Crystal  Case  Method  Remark  Result
surface of dried amorphous SiO2, with exposed Si atoms under strain and 1.4 free OH per square nanometre  Ga atom (in C2H6Ga; bonded to 2 C, and to O of the surface) of reacted GaMe3 (split into C2H6Ga (on O) and CH3 (on Si)), at a coverage of 0.69/nm²  r2SCAN+rVV10  one small patch, and a learned potential made the glass; the surface is metastable, as it has a lower form; other products may be lower  shortest bond length Ga-C 1.93 Å; longest bond length Ga-C 1.94 Å; bond length Ga-O (to the surface) 1.81 Å; height above the adsorbate-free surface's top heavy atom 0.6 Å
Si(100)-p(2×2) (clean, buckled dimers)  Ga atom (bonded to 3 C, and to Si of the surface) of intact adsorbed GaMe3, at a coverage of 0.85/nm²  r2SCAN+rVV10  at best metastable, as a reacted form is lower  shortest bond length Ga-C 1.98 Å; longest bond length Ga-C 2.00 Å; bond length Ga-Si (to the surface) 2.65 Å; height above the adsorbate-free surface's top heavy atom 2.2 Å